First-principles data

Ag in Fm-3m, +1.6% uniaxial strain along [111] by DFT-PBEsol → in-plane ρ$_0$ × λ (⊥ c) 8.380 10⁻¹⁶ Ω m², ρλ figure of merit for c-axis transport 8.494 10⁻¹⁶ Ω m², energy difference ΔE with respect to the unstrained lattice 1.697 meV per atom, uniaxial stress (tension positive) 2.305 GPa
MgCd4S5 in R3m by PET-MAD-S 1.6 (machine-learned potential) → single-crystal elastic constant C44 13.87 GPa, ν$_H$ 0.379, longitudinal sound speed in the polycrystalline material 4.359 km/s, isotropic aggregate V$_S$ 1.923 km/s, elastic Debye temperature θ$_D$ 221.5 K
Ga$_3$Al$_4$As$_7$ in R3m by DFT-r2SCAN → V/N 23 Å^3/atom
SrCaAg$_2$P$_2$ in P-3m1 by PET-OMAD-S (machine-learned potential) → single-crystal elastic constant C44 33.34 GPa, ν$_H$ 0.251, longitudinal sound speed in the polycrystalline material 4.602 km/s, isotropic aggregate V$_S$ 2.653 km/s, elastic Debye temperature θ$_D$ 316.5 K